First-principles data

Mg$_{4}$AgAu$_{3}$ [R$\bar{3}$m] | r²SCAN | unscreened free-carrier plasma energy ħω_p: 8.04 eV | minimum unscreened plasma energy over polarizations: 7.75 eV | lowest plasmon excitation energy: 7.78 eV | LSPR quality factor −ε′/ε″ (λ = 633 nm): 2.0 | solar absorptivity of the opaque material: 15 % | fraction of daylight transmitted by a 10-nm-thick film: 24 %
Mg$_{2}$Ni$_{3}$P [P6$_{3}$/mmc] | r²SCAN | unscreened free-carrier plasma energy ħω_p: 3.11 eV | minimum unscreened plasma energy over polarizations: 2.55 eV | lowest plasmon excitation energy: 17.41 eV | LSPR quality factor −ε′/ε″ (λ = 633 nm): 0.15 | solar absorptivity of the opaque material: 43 % | fraction of daylight transmitted by a 10-nm-thick film: 32 %
CaLaRu2Ge2 [P4mm] | r²SCAN | unscreened free-carrier plasma energy ħω_p: 2.65 eV | lowest plasmon excitation energy: 14.28 eV | solar absorptivity of the opaque material: 51 % | fraction of daylight transmitted by a 10-nm-thick film: 28 % | hyperbolic window width: 0.00 eV | mean imaginary dielectric constant ε₂ due to interband transitions at wavelengths of 800 to 2500 nm: 19
Ta$_{3}$W$_{2}$Pd [P4/mmm] | r²SCAN | unscreened free-carrier plasma energy ħω_p: 4.50 eV | minimum unscreened plasma energy over polarizations: 4.43 eV | lowest plasmon excitation energy: 22.70 eV | LSPR quality factor −ε′/ε″ (λ = 633 nm): 0.11 | solar absorptivity of the opaque material: 38 % | fraction of daylight transmitted by a 10-nm-thick film: 15 %
Y$_{2}$NiPtC [P4/mmm] | r²SCAN | unscreened free-carrier plasma energy ħω_p: 4.18 eV | minimum unscreened plasma energy over polarizations: 3.58 eV | lowest plasmon excitation energy: 7.36 eV | solar absorptivity of the opaque material: 46 % | fraction of daylight transmitted by a 10-nm-thick film: 28 % | hyperbolic window width: 0.00 eV
Y$_{3}$NiGa$_{2}$Al$_{3}$ [P$\bar{6}$2m] | r²SCAN | unscreened free-carrier plasma energy ħω_p: 2.62 eV | minimum unscreened plasma energy over polarizations: 2.34 eV | lowest plasmon excitation energy: 14.43 eV | solar absorptivity of the opaque material: 46 % | fraction of daylight transmitted by a 10-nm-thick film: 23 % | hyperbolic window width: 0.00 eV
InGaSn5 [P4/mmm] | r²SCAN | unscreened free-carrier plasma energy ħω_p: 7.49 eV | minimum unscreened plasma energy over polarizations: 7.32 eV | lowest plasmon excitation energy: 12.90 eV | LSPR quality factor −ε′/ε″ (λ = 633 nm): 1.5 | solar absorptivity of the opaque material: 15 % | fraction of daylight transmitted by a 10-nm-thick film: 11 %
Hf$_{3}$S [Cmcm] | r²SCAN | unscreened free-carrier plasma energy ħω_p: 3.14 eV | minimum unscreened plasma energy over polarizations: 2.64 eV | lowest plasmon excitation energy: 20.13 eV | solar absorptivity of the opaque material: 44 % | fraction of daylight transmitted by a 10-nm-thick film: 19 % | hyperbolic window width: 0.00 eV
Ca$_{3}$Pt$_{4}$Ga$_{2}$ [C2/m] | r²SCAN | unscreened free-carrier plasma energy ħω_p: 4.24 eV | minimum unscreened plasma energy over polarizations: 2.26 eV | lowest plasmon excitation energy: 11.62 eV | LSPR quality factor −ε′/ε″ (λ = 633 nm): 0.54 | solar absorptivity of the opaque material: 41 % | fraction of daylight transmitted by a 10-nm-thick film: 43 %
Co3Cu2Ga8 [Cmmm] | r²SCAN | unscreened free-carrier plasma energy ħω_p: 4.76 eV | minimum unscreened plasma energy over polarizations: 4.41 eV | lowest plasmon excitation energy: 15.06 eV | solar absorptivity of the opaque material: 41 % | fraction of daylight transmitted by a 10-nm-thick film: 26 % | hyperbolic window width: 0.00 eV
Sr2Ag6GaAl [C2/m] | r²SCAN | unscreened free-carrier plasma energy ħω_p: 3.83 eV | minimum unscreened plasma energy over polarizations: 3.67 eV | lowest plasmon excitation energy: 8.11 eV | LSPR quality factor −ε′/ε″ (λ = 633 nm): 0.79 | solar absorptivity of the opaque material: 30 % | fraction of daylight transmitted by a 10-nm-thick film: 33 %
Y$_{3}$RuIn$_{2}$ [Cmmm] | r²SCAN | unscreened free-carrier plasma energy ħω_p: 2.91 eV | minimum unscreened plasma energy over polarizations: 2.72 eV | lowest plasmon excitation energy: 12.65 eV | solar absorptivity of the opaque material: 45 % | fraction of daylight transmitted by a 10-nm-thick film: 25 % | hyperbolic window width: 0.00 eV